polar Pca2₁ phase of Hf0.5Zr0.5O2 with 6.25 cat.% Sc and compensating vacancies on 1.56% of O sites, on a (111) polar-phase template at +1% epitaxial strain, in its own energetically favored orientation, one Hf15Zr15Sc2O63 quasirandom configuration by r2SCAN+rVV10 => effective coordination number (ECN) of Sc 6.1, d_mean(Sc), bond length 2.141 Å, effective coordination number (ECN) of Hf 6.7, d_mean(Hf), bond length 2.135 Å, effective coordination number (ECN) of Zr 6.6, d_mean(Zr), bond length 2.147 Å